First-principles data

| Crystal | Symmetry | Theory | Result |
|---|---|---|---|
| Mg8Cd7Zn16SnTe32 | No. 111 | HSEsol | volume 31 Å³/atom |
| NiCu5SnGe | No. 6 | HSE | magnetic moment 0.0 μB/atom |